{"compound": "Sc5CuSe6S2", "space_group": "R3m", "method": "N12-SX", "theoretical energy band gap [eV]": 1.89}